DFT results

Si(100)-(2×1) with H-Si-Si-H surface dimers (one H per dimer atom), reaction Si-H* + AsH3 → Si-AsH2* + H2, simulation cell cross-section 1.18 nm² | r2SCAN+rVV10 | H-H separation at the saddle point (bond formed in the reaction) 0.99 angstrom | dTS(As–Si) of the bond formed in the reaction 2.82 angstrom | dTS(Si–H) of the bond cleaved in the reaction 1.79 angstrom | dTS(As–H) of the bond cleaved in the reaction 1.78 angstrom | lower limit on the imaginary-mode wavenumber at the TS 1072 1/cm